Calculated properties

ScBiO4 (Cmmm), at 4 GPa | GLLB-SC | electron effective mass 0.34 m_0
Ca2HfTiO6 (I4/m) | GLLB-SC (remark: doubtful) | direction-averaged hole mass mh (harmonic mean) 2.352 m_0
TaPtSe4 (P2/m), at 1 GPa | rev-vdW-DF2 | atomic volume 22.0 A^3/atom
Nb5Ni (Cmmm), -1% uniaxial strain along [001] | GGA-PBEsol | calculated electronic band gap 0.00 eV